DFT results

With MACE-MPA-0 (machine-learned potential), we obtain for Mn₃FeP₄ [Pm, no. 6] (+1.5% equibiaxial strain in (010)) a mean atomic volume of 11 Å³ per atom.
With LDA, we obtain for Y₂Ni₂SiTe [R3m, no. 160] (-3% equibiaxial strain in (0001)) a lattice parameter along the a axis of 4.158 Å, a unit cell dimension c of 22.13 Å, a density of 6.777 g/cm3, a ⟨dNN⟩ of 2.520 Å, a shortest Y–neighbor distance in the first coordination shell of 2.436 Å and a largest Y–ligand distance in the first coordination shell of 3.135 Å.